At the DFT (r2SCAN) level, Cl at the Σ27 (115)[1-10] symmetric tilt grain boundary in fcc Cu (substituting for Cu, 1.0 solute atoms per nm²) (remark: may depend on the cell's size; the solute changed the boundary's structure) shows a closest Cl-Cu approach of 2.37 Å, a QTAIM (Bader) atomic charge of the Cl solute of -0.59 e and a change in grain boundary normal expansion with respect to the clean boundary of 0.34 Å.